Simulation summary

ordered Cd$_{0.75}$Hg$_{0.25}$O (P2/m); rVV10; avg. distance from Hg to its 2 NNs 2.400 Å; avg. distance from Cd to its 2 NNs 2.386 Å